Computed values

When half-Heusler LiInGe [F-43m] is calculated with WC+SOC, the density of states within about 0.2 eV of the Fermi energy is 0.046 states/eV per atom.

When Ni2Ti3O8 [C2/m, No. 12] is calculated with SevenNet-l3i5 (machine-learned potential), the Voigt–Reuss–Hill shear modulus is 58.38 GPa, the Hill-averaged Young's modulus is 151.4 GPa, the Poisson's ratio (Voigt–Reuss–Hill average) is 0.296, the v_L (polycrystal) is 6.665 km s⁻¹, the isotropic aggregate V_S is 3.584 km s⁻¹ and the Debye temperature derived from elastic moduli is 536.8 K.